DFT results

Formula; Space group; System; Theory; Remark; Rigid ΔW_sep per Au atom (doped minus pure crystal) [eV]; Maximum traction under rigid separation (estimated at the r2SCAN peak-traction opening) [GPa]; Relative change in peak traction compared with the pure crystal, estimated at the r2SCAN peak opening [%]
Al; Fm-3m; cleavage through a sheet of Au on Al sites in the (111) plane, 3.63 Au per nm² or 1 per 4 primitive cells of the plane, neutral cell, cut between atomic planes 2.30 Å apart; PBEsol on rescaled r2SCAN geometries; not checked against measurements; -0.14; 12.0; -1.2